DFT results

* Au2Ag7Ga2 in C2/m, (110) surface, 4.6 Å film: DFT (PBEsol) surface energy 0.96 J/m2
* CaV2O6 in C2/c, substitutional tungsten on the vanadium site, 1 in 8: DFT (PBEsol) net spin moment of the cell 0.998 μB, largest spin moment on one atom 0.235 μB
* PtTa2Se6, neutral antisite platinum on the selenium sublattice (site 2 of 3) in a sheet, 27-atom cell, from the pure elements: r2SCAN+D3(BJ)-ATM (remark: doubtful: it includes the strain energy of another functional's geometry) formation energy 1.92 eV
* Hf2Au8Zn(001) surface in Immm, 19.0 Å film: mBEEF (remark: doubtful: it includes the strain energy of another functional's geometry) surface energy 1.36 J/m2
* ordered Mo2.5W0.5Si in P-4m2: hybrid DFT (HSE06) longitudinal speed of sound in a polycrystal 6.829 km/s, transverse speed of sound in a polycrystal 3.810 km/s, elastic Debye temperature 519.0 K
* L12 Pt3Ag in Pm-3m, (311) surface, 3.6 Å film: HSEsol (remark: doubtful) density of states within about 0.2 eV of the Fermi level 0.570 states/eV per atom
* Ir4Al in I4/m, (001) surface, 9.6 Å film: r2SCAN+SOC surface energy 2.94 J/m2
* CaPd2GaGe in P4/nmm: mBEEF theoretical band gap 0.00 eV
* InAl4P2As3(100) surface in Imm2, 8.0 Å film: hybrid DFT (HSE06) electron affinity 4.02 eV
* Ag2Cu3In in P3m1, substitutional zinc on the silver site (site 3 of 4), 1 in 16: hybrid DFT (HSE06) (remark: doubtful: it includes the strain energy of another functional's geometry) substitution energy -0.23 eV
* BaZn2Al(11-20) surface in R-3m, 8.8 Å film: DFT (r2SCAN) mean distance to the nearest neighbour 2.791 Å, distance between the film's outermost nuclei 7.232 Å, shortest distance between two atoms 2.586 Å
* SrSbS2I(110) surface in P2_1/m, 8.4 Å film: HISS (remark: doubtful: the cells may differ in a second way, such as a distortion that only some of them made, so their differences needn't come from the stated change) theoretical smallest direct gap 3.332 eV
* W2RuIr4Cu(11-20) surface in P3m1, 6.8 Å film: BLYP work function 3.82 eV
* Ti6AuAs2 in P31m, neutral vacant titanium site (6-fold site), 27-atom cell: DFT (PBEsol) density of states within about 0.4 eV of the Fermi level 0.900 states/eV per atom
* YInSe2S in Cm: r2SCAN+D3(BJ) electron effective mass 0.20 m_e
* ordered Cs0.5Na2.5Bi in P3m1: PET-MAD-S 1.6+D3(BJ) (machine-learned potential) shear modulus (Hill average) 10.29 GPa, Young's modulus (Hill average) 24.89 GPa, elastic constant C11 36.65 GPa, elastic constant C12 10.56 GPa, elastic constant C13 2.00 GPa, elastic constant C33 28.82 GPa
* TiMoSeTe3 in P-1, neutral copper at an interstitial site, 24-atom cell, from the pure elements: DFT (r2SCAN) (remark: doubtful: it includes the strain energy of another functional's geometry) formation energy 0.18 eV
* Pt4S2Se3Te3 in Cm, sheet, 2 layers: N12 density of states within about 0.2 eV of the Fermi level 0.284 states/eV per atom
* ordered In0.25Ga0.75Se in Cm, isolated sheet, 1 layer: HSE06+D3 theoretical smallest direct gap 2.747 eV
* Th5Pb4 in P6_3/mcm, substitutional bismuth on the lead site (8-fold site), 1 in 16: DFT (r2SCAN) lattice constant a 9.828 Å, lattice constant c 6.654 Å, mean distance from the doped site to its 8 nearest neighbours 3.259 Å, change in volume per atom 0.035 %
* IrCu(101) surface in P4/nmm, 10.1 Å film: r2SCAN+SOC (remark: doubtful: it includes the strain energy of another functional's geometry) surface energy 2.36 J/m2
* EuH2 in Pnma: DFT (r2SCAN) largest spin moment on one atom 6.524 μB
* La2Ta2O5Se2 in I4/mmm, neutral lanthanum self-interstitial, 33-atom cell, from the pure elements: DFT (PBEsol) formation energy -1.46 eV
* Rb2AgBiCl6 in I4/m, (100) surface, 14.6 Å film: hybrid DFT (HSE06) theoretical smallest direct gap 3.479 eV
* 5H-CaAlSi, substitutional cadmium on the calcium site (site 3 of 3), 1 in 15: hybrid DFT (HSE06) (remark: doubtful) substitution energy 2.17 eV
* Ba2SrIn2As4 in C2/m, (010) surface, 4.3 Å film: DFT (PBEsol) electron affinity 2.71 eV
* OsClBr3 in Cc: HISS theoretical widest gap near the Fermi level 1.647 eV, theoretical gap between filled and empty levels 1.647 eV, largest spin moment on one atom 1.355 μB
* Sr2MgAg in P4/mmm: DFT (r2SCAN) density of states within about 0.4 eV of the Fermi level 0.795 states/eV per atom
* SrRh2Ga2(100) surface in P4/nmm, 4.3 Å film: optB88-vdW (remark: doubtful: it includes the strain energy of another functional's geometry) surface energy 1.15 J/m2
* VCu5Al2 in Pmmm, neutral vacant aluminum site (site 2 of 2), 32-atom cell: r2SCAN+rVV10 density of states within about 0.4 eV of the Fermi level 0.352 states/eV per atom, net spin moment of the cell 0.000 μB, largest spin moment on one atom 1.987 μB
* TaNbSnO6 in Cm: DFT (r2SCAN) (remark: doubtful: the cell and its end members may not have kept one structure) energy of mixing from Ta2SnO6 and Nb2SnO6 in the C2/m structure -6.324 meV/atom
* RhPd7 in Fm-3m, neutral boron at an interstitial site, 32-atom cell: MVS density of states within about 0.4 eV of the Fermi level 1.563 states/eV per atom